DFT results

Q: What does DFT (r2SCAN) give for Zr$_{2}$SiAs$_{3}$ (space group No. 115)?
A: The D$_{calc}$ is 6.49 g/cm3, the formation energy with respect to competing phases is 33 meV/atom, the atomisation energy per atom is 5.01 eV atom⁻¹ and the total density of states (TDOS) at E$_{F}$ is 0.26 per eV per atom.

Q: What does DFT (r2SCAN) give for TcCd$_{8}$Zn$_{7}$Si$_{16}$P$_{32}$ (space group No. 5)?
A: The net magnetic moment μ is 0.00 μ_B/atom.

Task: estimate the DFT (r2SCAN) result for Nb$_{4}$AlC$_{3}$ MAX phase.
Answer: mean E$_{vac}$ for a set of vacancies 1.67 eV

Q: What does DFT (r2SCAN) give for a neutral O vacancy (V$_{O}$) in Sr$_{2}$DyTaO$_{6}$ (space group No. 14) (O-rich)?
A: The formation energy E$_{f}$ is 7.03 eV.

Task: estimate the DFT (PBEsol) result for MnFe3Si4 (space group R3).
Answer: D$_{calc}$ 6.45 g/cm3, formation energy with respect to competing phases 7 meV/atom and total density of states (TDOS) at E$_{F}$ 0.70 per eV per atom

Task: estimate the r2SCAN+rVV10 result for NbSe$_{5}$ (space group No. 2).
Answer: D$_{calc}$ 5.41 g/cm3, formation energy with respect to competing phases 134 meV/atom and atomisation energy per atom 3.79 eV atom⁻¹

Task: estimate the hybrid DFT (HSE06) result for Rb$_{2}$MgI$_{4}$ (space group No. 139).
Answer: calculated E$_{gap}$ 3.55 eV

Q: What does DFT (r2SCAN) give for YCu$_{6}$O$_{8}$ (space group No. 225)?
A: The D$_{calc}$ is 5.06 g/cm3, the formation energy with respect to competing phases is 57 meV/atom, the atomisation energy per atom is 4.59 eV atom⁻¹ and the total density of states (TDOS) at E$_{F}$ is 0.09 per eV per atom.

Q: What does DFT (PBEsol) give for Sc$_{8}$Ti$_{9}$WB$_{36}$ (space group No. 166)?
A: The modulus of rigidity is 249 GPa and the E is 556 GPa.

Task: estimate the DFT (r2SCAN) result for a (010)-oriented surface of Zn$_{15}$PtO$_{16}$ (space group No. 8).
Answer: γ$_{surf}$ 0.93 J/m^2

Task: estimate the DFT (PBEsol) result for a (130)-oriented surface of Ti$_{2}$GeSi$_{3}$ (space group No. 20).
Answer: γ$_{surf}$ 1.89 J/m^2

Q: What does r2SCAN+rVV10 give for ZnPd3P16F48 (space group F-43m) (remark: the magnetic order is undecided)?
A: The largest atomic magnetic moment is 0.06 μB, the saturation magnetization is 0.02 T and the magnitude of the spin polarization at the Fermi level is 100 %.